DFT results

With r2SCAN, we obtain for tetragonal Pt₃RhSc₄ [P4/mmm] an interband ε2 (0.5 eV) of 33, an interband ε2 (0.75 eV) of 15, an interband ε2 (1 eV) of 9.8, an interband ε2 (1.25 eV) of 6.9, an interband ε2 (1.5 eV) of 6.4 and an interband ε2 (2 eV) of 6.4.

Calculations on tetragonal CaSi₃ [I4/mmm] with r2SCAN yield an interband ε2 (0.5 eV) of 119, an interband ε2 (0.75 eV) of 51, an interband ε2 (1 eV) of 35, an interband ε2 (1.25 eV) of 28, an interband ε2 (1.5 eV) of 26 and an interband ε2 (2 eV) of 23.

Calculations on orthorhombic Al₄Pd₂YBa [Amm2] with r2SCAN yield an interband ε2 (3 eV) of 11 and an interband ε2 (5 eV) of 6.0.

Calculations on Mg3Sn [P63/mmc] with r2SCAN yield an interband ε2 (3 eV) of 10 and an interband ε2 (5 eV) of 1.7.

Calculations on Ce2CrIrP2O2 [P-4m2] with r2SCAN yield an interband ε2 (0.5 eV) of 23, an interband ε2 (0.75 eV) of 30, an interband ε2 (1 eV) of 19, an interband ε2 (1.25 eV) of 12, an interband ε2 (1.5 eV) of 12 and an interband ε2 (2 eV) of 9.3.

Calculations on orthorhombic LaCa₂Se₃ [Immm] with r²SCAN+rVV10 yield an interband ε2 (3 eV) of 0.46 and an interband ε2 (5 eV) of 7.1.

Calculations on rhombohedral ZnNi₂Th [R3̄m] with r2SCAN yield an interband ε2 (0.5 eV) of 71, an interband ε2 (0.75 eV) of 40, an interband ε2 (1 eV) of 36, an interband ε2 (1.25 eV) of 29, an interband ε2 (1.5 eV) of 28 and an interband ε2 (2 eV) of 24.

With r2SCAN, we obtain for tetragonal CoCrBaP₂ [I4̄m2] an interband ε2 (3 eV) of 8.1 and an interband ε2 (5 eV) of 8.7.

With r2SCAN, we obtain for tetragonal Al₃MgSr₂Ge₄ [P4̄m2] an interband ε2 (0.5 eV) of 27, an interband ε2 (0.75 eV) of 12, an interband ε2 (1 eV) of 8.0, an interband ε2 (1.25 eV) of 9.2, an interband ε2 (1.5 eV) of 8.8 and an interband ε2 (2 eV) of 14.

With r2SCAN, we obtain for Sr2InGa [P4/mmm] an interband ε2 (0.5 eV) of 215, an interband ε2 (0.75 eV) of 72, an interband ε2 (1 eV) of 25, an interband ε2 (1.25 eV) of 17, an interband ε2 (1.5 eV) of 17 and an interband ε2 (2 eV) of 10.

Calculations on tetragonal GaRh₆Mo [P4/mmm] with r2SCAN yield an interband ε2 (0.5 eV) of 66, an interband ε2 (0.75 eV) of 67, an interband ε2 (1 eV) of 74, an interband ε2 (1.25 eV) of 63, an interband ε2 (1.5 eV) of 59 and an interband ε2 (2 eV) of 58.

With r2SCAN, we obtain for monoclinic GaCoLa₃ [C2/m] an interband ε2 (3 eV) of 15 and an interband ε2 (5 eV) of 6.6.

Calculations on orthorhombic Ir₅NbHf₆ [Cmmm] with r2SCAN yield an interband ε2 (3 eV) of 16 and an interband ε2 (5 eV) of 14.

With r2SCAN, we obtain for ZnGaSn [F-43m] an interband ε2 (0.5 eV) of 33, an interband ε2 (0.75 eV) of 49, an interband ε2 (1 eV) of 62, an interband ε2 (1.25 eV) of 42, an interband ε2 (1.5 eV) of 24 and an interband ε2 (2 eV) of 16.

With r2SCAN, we obtain for monoclinic In₂₁Pd₁₀La₄ [C2/m] an interband ε2 (0.5 eV) of 82, an interband ε2 (0.75 eV) of 52, an interband ε2 (1 eV) of 39, an interband ε2 (1.25 eV) of 34, an interband ε2 (1.5 eV) of 31 and an interband ε2 (2 eV) of 23.

With r2SCAN, we obtain for orthorhombic Ag₅Pd [Immm] an interband ε2 (3 eV) of 5.7 and an interband ε2 (5 eV) of 3.2.

Calculations on WCoP [P21/m] with r2SCAN yield an interband ε2 (3 eV) of 17 and an interband ε2 (5 eV) of 12.

With r2SCAN, we obtain for ZrNi5Sb [P4/mmm] an interband ε2 (3 eV) of 13 and an interband ε2 (5 eV) of 7.5.

With r2SCAN, we obtain for MoNi2Pd [Pmmm] an interband ε2 (0.5 eV) of 59, an interband ε2 (0.75 eV) of 49, an interband ε2 (1 eV) of 53, an interband ε2 (1.25 eV) of 51, an interband ε2 (1.5 eV) of 42 and an interband ε2 (2 eV) of 37.

Calculations on monoclinic Pd₈SiTe₂ [C2/m] with r2SCAN yield an interband ε2 (3 eV) of 10 and an interband ε2 (5 eV) of 6.7.

Calculations on tetragonal InY₃O [P4/nmm] with r2SCAN yield an interband ε2 (0.5 eV) of 33, an interband ε2 (0.75 eV) of 29, an interband ε2 (1 eV) of 27, an interband ε2 (1.25 eV) of 25, an interband ε2 (1.5 eV) of 27 and an interband ε2 (2 eV) of 16.

With r2SCAN, we obtain for BaPd2SnSb [P21/m] an interband ε2 (3 eV) of 5.4 and an interband ε2 (5 eV) of 7.1.

Calculations on hexagonal CuPtLa [P6̄m2] with r2SCAN yield an interband ε2 (0.5 eV) of 42, an interband ε2 (0.75 eV) of 38, an interband ε2 (1 eV) of 34, an interband ε2 (1.25 eV) of 26, an interband ε2 (1.5 eV) of 15 and an interband ε2 (2 eV) of 18.

Calculations on V3CrRu4 [Pmmm] with r2SCAN yield an interband ε2 (0.5 eV) of 87, an interband ε2 (0.75 eV) of 59, an interband ε2 (1 eV) of 42, an interband ε2 (1.25 eV) of 38, an interband ε2 (1.5 eV) of 35 and an interband ε2 (2 eV) of 36.

Calculations on hexagonal Co₃CeB₂ [P6/mmm] with r2SCAN yield an interband ε2 (0.5 eV) of 29, an interband ε2 (0.75 eV) of 36, an interband ε2 (1 eV) of 36, an interband ε2 (1.25 eV) of 35, an interband ε2 (1.5 eV) of 29 and an interband ε2 (2 eV) of 27.

With r2SCAN, we obtain for YNi5P3 [Cmcm] an interband ε2 (0.5 eV) of 55, an interband ε2 (0.75 eV) of 41, an interband ε2 (1 eV) of 31, an interband ε2 (1.25 eV) of 27, an interband ε2 (1.5 eV) of 21 and an interband ε2 (2 eV) of 19.

With r2SCAN, we obtain for PtAlO2 [R-3m] an interband ε2 (0.5 eV) of 14, an interband ε2 (0.75 eV) of 9.6, an interband ε2 (1 eV) of 6.8, an interband ε2 (1.25 eV) of 5.0, an interband ε2 (1.5 eV) of 4.0 and an interband ε2 (2 eV) of 3.2.

Calculations on YV6Sn2Ge4 [P6/mmm] with r2SCAN yield an interband ε2 (0.5 eV) of 78, an interband ε2 (0.75 eV) of 43, an interband ε2 (1 eV) of 33, an interband ε2 (1.25 eV) of 31, an interband ε2 (1.5 eV) of 25 and an interband ε2 (2 eV) of 19.

With r2SCAN, we obtain for HfZr2N3 [P-3m1] an interband ε2 (3 eV) of 0.76 and an interband ε2 (5 eV) of 3.1.

With r2SCAN, we obtain for cubic PdMo₃N [Pm3̄m] an interband ε2 (0.5 eV) of 74, an interband ε2 (0.75 eV) of 66, an interband ε2 (1 eV) of 47, an interband ε2 (1.25 eV) of 39, an interband ε2 (1.5 eV) of 26 and an interband ε2 (2 eV) of 23.

Calculations on tetragonal Al₂InMg₅ [I4/mcm] with r2SCAN yield an interband ε2 (0.5 eV) of 167, an interband ε2 (0.75 eV) of 105, an interband ε2 (1 eV) of 72, an interband ε2 (1.25 eV) of 48, an interband ε2 (1.5 eV) of 35 and an interband ε2 (2 eV) of 19.

With r2SCAN, we obtain for NiCu2Sn4 [C2/m] an interband ε2 (0.5 eV) of 68, an interband ε2 (0.75 eV) of 55, an interband ε2 (1 eV) of 49, an interband ε2 (1.25 eV) of 44, an interband ε2 (1.5 eV) of 41 and an interband ε2 (2 eV) of 27.